{"formula": "antiferrodistortive TiSrO3", "case": "Ti-site Tc (Tc_Ti), net spin 1 μB at charge +2 and 2 μB at charge +1", "xc": "hybrid DFT (HSE06)", "remark": "depends on the cell's size; may include a distortion of the host itself; such values missed their lab check", "relaxation energy (charge +2, from the geometry of charge +1) [eV]": 0.91, "Huang Rhys factor (charge +2, from the geometry of charge +1)": 18, "effective phonon energy (charge +2, along the +2/+1 configuration coordinate) [meV]": 40, "relaxation energy (charge +1, from the geometry of charge +2) [eV]": 0.93, "Huang Rhys factor (charge +1, from the geometry of charge +2)": 19, "effective phonon energy (charge +1, along the +2/+1 configuration coordinate) [meV]": 41}
{"formula": "rutile GeO2", "sg": "P42/mnm", "case": "Ge-site Sc (Sc_Ge), net spin 1 μB at charge 0 and 0 μB at charge -1", "xc": "HISS", "remark": "from an extrapolated curve; such values missed their lab check", "relaxation energy (charge 0, from the geometry of charge -1) [eV]": 1.39, "Huang Rhys factor (charge 0, from the geometry of charge -1)": 30}
{"formula": "low quartz (SiO2)", "case": "defect pair of the H interstitial and a vacancy on the O sublattice (H_i–V_O), net spin 0 μB at charge +1 and 1 μB at charge 0", "xc": "HISS", "remark": "one charge is never the lowest (negative U); such values missed their lab check", "relaxation energy (charge +1, from the geometry of charge 0) [eV]": 3.11}
{"formula": "cubic BAs", "case": "Ar interstitial (Ar_i)", "xc": "DD-RSH-CAM", "remark": "the carriers may be the host's own; a lower state may be missing; not converged with the cell's size; unreliable, as a larger cell changes the relaxation energy greatly; this method missed its lab check on levels", "relaxation energy (electron capture at charge +1) [eV]": 0.23, "mean phonon energy (electron capture at charge +1) [meV]": 45}
{"formula": "HfSiO4", "sg": "I41/amd", "case": "O-site N (N_O), net spin 1 μB at charge +2 and 0 μB at charge +1, in a metastable form at charge +1", "xc": "HISS", "remark": "one charge is never the lowest (negative U); the same atoms are lower as another defect; such values missed their lab check", "relaxation energy (charge +2, from the geometry of charge +1) [eV]": 1.37, "Huang Rhys factor (charge +2, from the geometry of charge +1)": 29, "effective phonon energy (charge +2, along the +2/+1 configuration coordinate) [meV]": 42, "relaxation energy (charge +1, from the geometry of charge +2) [eV]": 1.42, "Huang Rhys factor (charge +1, from the geometry of charge +2)": 29, "effective phonon energy (charge +1, along the +2/+1 configuration coordinate) [meV]": 43}
{"formula": "GaN (gallium nitride)", "case": "defect pair of a N self-interstitial and N-site As (N_i–As_N), net spin 1 μB at charge 0 and 0 μB at charge -1", "xc": "DD-r²SCAN", "remark": "the pair isn't bound at some charges; such values missed their lab check", "relaxation energy (charge 0, from the geometry of charge -1) [eV]": 0.61, "Huang Rhys factor (charge 0, from the geometry of charge -1)": 19, "effective phonon energy (charge 0, along the 0/-1 configuration coordinate) [meV]": 27, "relaxation energy (charge -1, from the geometry of charge 0) [eV]": 0.54, "Huang Rhys factor (charge -1, from the geometry of charge 0)": 17, "effective phonon energy (charge -1, along the 0/-1 configuration coordinate) [meV]": 26}
{"formula": "monoclinic ZrO2", "case": "Zr self-interstitial (Zr_i), net spin 0 μB at charge 0 and 1 μB at charge -1, in a metastable form at charge 0", "xc": "hybrid DFT (HSE06)", "remark": "such values missed their lab check", "relaxation energy (charge 0, from the geometry of charge -1) [eV]": 0.67}
{"formula": "Si", "case": "defect pair of a substitutional Zn dopant and a substitutional In dopant (Zn_Si–In_Si), net spin 1 μB at charge 0 and 0 μB at charge -1", "xc": "DFT (r2SCAN)", "remark": "depends on the cell's size; such values missed their lab check", "relaxation energy (charge 0, from the geometry of charge -1) [eV]": 0.02, "Huang Rhys factor (charge 0, from the geometry of charge -1)": 0.59, "effective phonon energy (charge 0, along the 0/-1 configuration coordinate) [meV]": 26, "relaxation energy (charge -1, from the geometry of charge 0) [eV]": 0.02, "Huang Rhys factor (charge -1, from the geometry of charge 0)": 0.65, "effective phonon energy (charge -1, along the 0/-1 configuration coordinate) [meV]": 28}
{"formula": "C-type Y2O3", "case": "Y-site Co (Co_Y), on the Y site with 6 O neighbours at a mean 2.28 Å, net spin 3 μB at charge +1 and 4 μB at charge 0, in a metastable form at charge +1", "xc": "DD-r²SCAN", "remark": "the same atoms are lower as another defect; such values missed their lab check", "relaxation energy (charge +1, from the geometry of charge 0) [eV]": 0.88, "Huang Rhys factor (charge +1, from the geometry of charge 0)": 21, "effective phonon energy (charge +1, along the +1/0 configuration coordinate) [meV]": 35, "relaxation energy (charge 0, from the geometry of charge +1) [eV]": 1.13, "Huang Rhys factor (charge 0, from the geometry of charge +1)": 29, "effective phonon energy (charge 0, along the +1/0 configuration coordinate) [meV]": 34}
{"formula": "sinoite (Si2N2O)", "case": "Si-site Co (Co_Si), net spin 5 μB at charge 0 and 4 μB at charge -1", "xc": "DD-r²SCAN", "remark": "such values missed their lab check", "relaxation energy (charge 0, from the geometry of charge -1) [eV]": 0.74, "Huang Rhys factor (charge 0, from the geometry of charge -1)": 11, "effective phonon energy (charge 0, along the 0/-1 configuration coordinate) [meV]": 56, "relaxation energy (charge -1, from the geometry of charge 0) [eV]": 0.75, "Huang Rhys factor (charge -1, from the geometry of charge 0)": 11, "effective phonon energy (charge -1, along the 0/-1 configuration coordinate) [meV]": 56}
{"formula": "A-La2O3", "case": "La-site Ti (Ti_La), net spin 1 μB at charge 0 and 0 μB at charge -1, in a metastable form at charge -1", "xc": "DFT (r2SCAN)", "remark": "from an extrapolated curve; such values missed their lab check", "relaxation energy (charge -1, from the geometry of charge 0) [eV]": 0.79, "Huang Rhys factor (charge -1, from the geometry of charge 0)": 25}
{"formula": "beta-Ga2O3", "sg": "C2/m", "case": "Ga-site Cd (Cd_Ga), on the Ga site with 6 O neighbours at a mean 2.00 Å, net spin 2 μB at charge +1 and 1 μB at charge 0", "xc": "DD-r²SCAN", "remark": "such values missed their lab check", "relaxation energy (charge +1, from the geometry of charge 0) [eV]": 0.91, "Huang Rhys factor (charge +1, from the geometry of charge 0)": 26, "effective phonon energy (charge +1, along the +1/0 configuration coordinate) [meV]": 28, "relaxation energy (charge 0, from the geometry of charge +1) [eV]": 1.30, "Huang Rhys factor (charge 0, from the geometry of charge +1)": 32, "effective phonon energy (charge 0, along the +1/0 configuration coordinate) [meV]": 35}
{"formula": "α-CaF2", "case": "H interstitial (H_i), net spin 1 μB at charge 0 and 0 μB at charge -1", "xc": "hybrid DFT (HSE06)", "remark": "one charge is never the lowest (negative U); such values missed their lab check", "relaxation energy (charge 0, from the geometry of charge -1) [eV]": 2.14, "Huang Rhys factor (charge 0, from the geometry of charge -1)": 48, "effective phonon energy (charge 0, along the 0/-1 configuration coordinate) [meV]": 41, "relaxation energy (charge -1, from the geometry of charge 0) [eV]": 2.12, "Huang Rhys factor (charge -1, from the geometry of charge 0)": 47, "effective phonon energy (charge -1, along the 0/-1 configuration coordinate) [meV]": 42}
{"formula": "bixbyite In2O3", "sg": "Ia-3", "case": "Se on O's site, net spin 0 μB at charge +2 and 1 μB at charge +1", "xc": "DD-r²SCAN", "remark": "one charge is never the lowest (negative U); from an extrapolated curve; such values missed their lab check", "relaxation energy (charge +1, from the geometry of charge +2) [eV]": 1.60, "Huang Rhys factor (charge +1, from the geometry of charge +2)": 67}
{"formula": "cubic diamond (C)", "case": "S–vacancy pair (V_C–S_C), net spin 1 μB at charge -1 and 0 μB at charge -2", "xc": "DD-r²SCAN", "remark": "such values missed their lab check", "relaxation energy (charge -1, from the geometry of charge -2) [eV]": 0.19, "Huang Rhys factor (charge -1, from the geometry of charge -2)": 2.1, "effective phonon energy (charge -1, along the -1/-2 configuration coordinate) [meV]": 89, "relaxation energy (charge -2, from the geometry of charge -1) [eV]": 0.18, "Huang Rhys factor (charge -2, from the geometry of charge -1)": 2.1, "effective phonon energy (charge -2, along the -1/-2 configuration coordinate) [meV]": 89}
{"formula": "anatase (TiO2)", "case": "Ti-site Sc (Sc_Ti), net spin 1 μB at charge 0 and 0 μB at charge -1", "xc": "hybrid DFT (HSE06)", "remark": "the same atoms are lower as another defect; from an extrapolated curve; such values missed their lab check", "relaxation energy (charge 0, from the geometry of charge -1) [eV]": 1.17, "Huang Rhys factor (charge 0, from the geometry of charge -1)": 27}
{"formula": "AlN (aluminum nitride)", "case": "Al-site Mn (Mn_Al), net spin 4 μB at charge 0 and 5 μB at charge -1", "xc": "HISS", "remark": "such values missed their lab check", "relaxation energy (charge 0, from the geometry of charge -1) [eV]": 0.88, "Huang Rhys factor (charge 0, from the geometry of charge -1)": 12, "effective phonon energy (charge 0, along the 0/-1 configuration coordinate) [meV]": 68, "relaxation energy (charge -1, from the geometry of charge 0) [eV]": 0.96, "Huang Rhys factor (charge -1, from the geometry of charge 0)": 14, "effective phonon energy (charge -1, along the 0/-1 configuration coordinate) [meV]": 64}
{"formula": "zinc-blende GaAs", "sg": "F-43m", "case": "Pd on Ga's site, net spin 3 μB at charge 0 and 2 μB at charge -1", "xc": "HISS", "remark": "the spin is unsure; such values missed their lab check", "relaxation energy (charge 0, from the geometry of charge -1) [eV]": 0.17, "Huang Rhys factor (charge 0, from the geometry of charge -1)": 14, "effective phonon energy (charge 0, along the 0/-1 configuration coordinate) [meV]": 12, "relaxation energy (charge -1, from the geometry of charge 0) [eV]": 0.16, "Huang Rhys factor (charge -1, from the geometry of charge 0)": 13, "effective phonon energy (charge -1, along the 0/-1 configuration coordinate) [meV]": 12}
{"formula": "m-HfO2", "case": "defect pair of O-site F and Hf-site Ba (F_O–Ba_Hf), on the O site with 3 Hf neighbours at a mean 2.08 Å, net spin 1 μB at charge 0 and 0 μB at charge -1", "xc": "DD-r²SCAN", "remark": "one charge is never the lowest (negative U); such values missed their lab check", "relaxation energy (charge 0, from the geometry of charge -1) [eV]": 1.31, "Huang Rhys factor (charge 0, from the geometry of charge -1)": 55, "effective phonon energy (charge 0, along the 0/-1 configuration coordinate) [meV]": 20, "relaxation energy (charge -1, from the geometry of charge 0) [eV]": 1.70, "Huang Rhys factor (charge -1, from the geometry of charge 0)": 69, "effective phonon energy (charge -1, along the 0/-1 configuration coordinate) [meV]": 22}
{"formula": "beta-Si3N4", "case": "defect pair of a vacancy on the N sublattice and N-site C (V_N–C_N), on the N site with 3 Si neighbours at a mean 1.73 Å and the N site with 3 Si neighbours at a mean 1.74 Å, net spin 1 μB at charge -1 and 0 μB at charge -2, in a metastable form at charge -2", "xc": "HISS", "remark": "the pair isn't bound at some charges; such values missed their lab check", "relaxation energy (charge -1, from the geometry of charge -2) [eV]": 1.24, "Huang Rhys factor (charge -1, from the geometry of charge -2)": 29, "effective phonon energy (charge -1, along the -1/-2 configuration coordinate) [meV]": 37, "relaxation energy (charge -2, from the geometry of charge -1) [eV]": 1.20, "Huang Rhys factor (charge -2, from the geometry of charge -1)": 25, "effective phonon energy (charge -2, along the -1/-2 configuration coordinate) [meV]": 42}
{"formula": "4H-SiC", "case": "O interstitial (O_i), net spin 1 μB at charge +1 and 0 μB at charge 0, in a metastable form at charge 0", "xc": "DFT (r2SCAN)", "remark": "from an extrapolated curve; such values missed their lab check", "relaxation energy (charge +1, from the geometry of charge 0) [eV]": 0.96, "Huang Rhys factor (charge +1, from the geometry of charge 0)": 21}
{"formula": "zinc-blende GaP", "sg": "F-43m", "case": "vacancy of P, net spin 1 μB at charge +2 and 0 μB at charge +1", "xc": "HISS", "remark": "one charge is never the lowest (negative U); such values missed their lab check", "relaxation energy (charge +2, from the geometry of charge +1) [eV]": 0.73, "Huang Rhys factor (charge +2, from the geometry of charge +1)": 62, "effective phonon energy (charge +2, along the +2/+1 configuration coordinate) [meV]": 11, "relaxation energy (charge +1, from the geometry of charge +2) [eV]": 0.55, "Huang Rhys factor (charge +1, from the geometry of charge +2)": 46, "effective phonon energy (charge +1, along the +2/+1 configuration coordinate) [meV]": 12}
{"formula": "HfZrO4", "sg": "Pc", "case": "interstitial N, net spin 0 μB at charge +5 and 1 μB at charge +4, in a metastable form at charge +4", "xc": "hybrid DFT (HSE06)", "remark": "one charge is never the lowest (negative U); an unsure charge correction; a lower structure may be missing; such values missed their lab check", "relaxation energy (charge +5, from the geometry of charge +4) [eV]": 1.68, "relaxation energy (charge +4, from the geometry of charge +5) [eV]": 4.10}
{"formula": "α-Al2O3", "sg": "R-3c", "case": "Si on Al's site, net spin 0 μB at charge -1 and 1 μB at charge -2", "xc": "DFT (r2SCAN)", "remark": "it has rearranged away from the named sites; such values missed their lab check", "relaxation energy (charge -1, from the geometry of charge -2) [eV]": 2.17, "Huang Rhys factor (charge -1, from the geometry of charge -2)": 45, "effective phonon energy (charge -1, along the -1/-2 configuration coordinate) [meV]": 43, "effective phonon energy (charge -2, along the -1/-2 configuration coordinate) [meV]": 41, "emission width at 0 K (hole capture at charge -2) [eV]": 0.65}